Computed values

Formula, Space group, Case, Theory, Remark, n_defect for a 10% reduction in κL at 300 K [cm⁻³], n_defect for a 50% reduction in κL at 300 K [cm⁻³]
wurtzite ZnO, P63mc, "interstitial F, charge -1, no free-carrier scattering, averaged over directions", PBEsol (partly with r²SCAN force constants) + T-matrix and Boltzmann transport, the same calculation in r2SCAN missed its lab check on dopants that give free carriers; the defect's scattering is probably a little low, 3.6e+19, 4.7e+20